Calculated properties

According to GGA-PBEsol, a (101̄0)-oriented Br6 Ca2 Pb1 surface [P3̄1m, trigonal] (6.3 Å thick) has a surface energy σ of 0.36 J/m^2.
According to r²SCAN, a (100)-oriented Ag4 Mg2 Sr1 surface [I4/mmm, tetragonal] (10.7 Å thick) has a surface energy σ of 0.98 J/m^2.
At the HSE level, a (100)-oriented As4 Ga5 Sb1 surface [I4̄m2, tetragonal] (4.1 Å thick) shows a surface energy σ of 0.49 J/m^2.
According to GGA-PBEsol, a (112̄0)-oriented Ca1 Ir1 La2 surface [R3̄m, rhombohedral] (4.1 Å thick) has a surface energy σ of 0.86 J/m^2.
At the HSE level, a (101)-oriented B1 Mo4 Si1 surface [P4/mcc, tetragonal] (3.7 Å thick) (remark: doubtful: it includes the strain energy of another functional's geometry) shows a surface energy σ of 2.64 J/m^2.
According to HSE, the (100) surface of TiRh2 [Cmmm] (7.6 Å film) (remark: doubtful: it includes the strain energy of another functional's geometry) has a surface energy σ of 2.56 J/m^2.
According to PET-OMat-S (machine-learned potential), a (110)-oriented Co1 Sn4 surface [Ccce, orthorhombic] (8.2 Å thick) has a surface energy σ of 0.54 J/m^2.
According to PET-OMat-S (machine-learned potential), a (100)-oriented C4 Ti3 W1 surface [I4/mmm, tetragonal] (8.6 Å thick) has a surface energy σ of 1.36 J/m^2.
According to GGA-PBEsol, a (100)-oriented Ag4 Ba1 Sb2 surface [P4₂/mnm, tetragonal] (12.7 Å thick) has a surface energy σ of 0.62 J/m^2.
According to LDA, the (100) surface of RbIn4I5 [I4/m] (10.9 Å film) has a surface energy σ of 0.16 J/m^2.
At the LDA level, a (010)-oriented Pb3 S2 Se1 surface [Immm, orthorhombic] (12.0 Å thick) (remark: doubtful: it includes the strain energy of another functional's geometry) shows a surface energy σ of 0.31 J/m^2.
According to GGA-PBEsol, a (110)-oriented Ga1 O1 Ti3 surface [Cmcm, orthorhombic] (5.9 Å thick) has a surface energy σ of 2.21 J/m^2.
According to PET-OMat-S (machine-learned potential), a (010)-oriented C1 Mn2 Sc1 Si2 Y1 surface [Cm, monoclinic] (3.7 Å thick) has a surface energy σ of 1.88 J/m^2.
According to SevenNet-0 (machine-learned potential), a (112̄0)-oriented Al1 As3 Ga3 Sb1 surface [R3m, rhombohedral] (4.1 Å thick) has a surface energy σ of 0.38 J/m^2.
At the GGA-PBEsol level, the (001) surface of ZrCoSi [Pnma] (17.6 Å film) shows a surface energy σ of 2.79 J/m^2.
According to MACE-MPA-0 (machine-learned potential), a (100)-oriented Cu2 O8 Ru3 surface [C2/m, monoclinic] (4.7 Å thick) has a surface energy σ of 0.38 J/m^2.
At the r²SCAN level, the (001) surface of RuIr [Pmma] (14.1 Å film) shows a surface energy σ of 2.95 J/m^2.
According to r²SCAN+D3(BJ), a (001)-oriented Ir2 La4 Rh1 surface [C2/m, monoclinic] (12.6 Å thick) has a surface energy σ of 0.88 J/m^2.
At the HSE level, the (001) surface of Ba2Sr2Ca3 [P-1] (17.4 Å film) (remark: doubtful: it includes the strain energy of another functional's geometry) shows a surface energy σ of 0.43 J/m^2.
At the HSE level, a (110)-oriented Al1 Co4 Ga3 surface [P4/mmm, tetragonal] (6.0 Å thick) (remark: doubtful: it includes the strain energy of another functional's geometry) shows a surface energy σ of 1.98 J/m^2.
According to HSE, a (101)-oriented Al2 Os1 surface [I4/mmm, tetragonal] (8.9 Å thick) (remark: doubtful: it includes the strain energy of another functional's geometry) has a surface energy σ of 2.82 J/m^2.
According to LDA, a (112̄0)-oriented Ca1 Si1 Zn1 surface [P6₃/mmc, hexagonal] (4.2 Å thick) has a surface energy σ of 1.41 J/m^2.
According to EAM (force field), a (010)-oriented Mo1 W1 surface [Cmme, orthorhombic] (4.5 Å thick) has a surface energy σ of 2.36 J/m^2.
According to HSE, the (110) surface of TaTcIrAl [F-43m] (13.1 Å film) (remark: doubtful: it includes the strain energy of another functional's geometry) has a surface energy σ of 3.16 J/m^2.
At the r²SCAN level, a (100)-oriented Au3 Zr1 surface [Pmmn, orthorhombic] (12.0 Å thick) shows a surface energy σ of 1.36 J/m^2.
According to MS-B86bl, a (101̄0)-oriented Al1 Ru1 Zr1 surface [P6̄2m, hexagonal] (8.4 Å thick) (remark: doubtful: it includes the strain energy of another functional's geometry) has a surface energy σ of 1.84 J/m^2.
According to MS-PBEl, a (110)-oriented Ag1 Cu1 La1 Y1 surface [F4̄3m, cubic] (10.2 Å thick) (remark: doubtful: it includes the strain energy of another functional's geometry) has a surface energy σ of 0.85 J/m^2.
According to r²SCAN, a (100)-oriented Ru1 V7 surface [I4/mmm, tetragonal] (4.2 Å thick) has a surface energy σ of 2.89 J/m^2.
At the mBEEF level, the (10-10) surface of BaPd2Ga [P63/mmc] (3.8 Å film) (remark: doubtful: it includes the strain energy of another functional's geometry) shows a surface energy σ of 1.03 J/m^2.
According to HISS+SOC, a (110)-oriented Hf1 Mo1 Ni1 Ti1 surface [P4mm, tetragonal] (4.5 Å thick) (remark: doubtful: it includes the strain energy of another functional's geometry) has a surface energy σ of 2.21 J/m^2.
At the GGA-PBEsol level, a (010)-oriented Se3 Tl2 Zr1 surface [P2₁/m, monoclinic] (8.0 Å thick) shows a surface energy σ of 0.34 J/m^2.
At the PET-MAD-S 1.6 (machine-learned potential) level, the (101) surface of Ta3Mo4 [I4/mmm] (9.5 Å film) shows a surface energy σ of 3.36 J/m^2.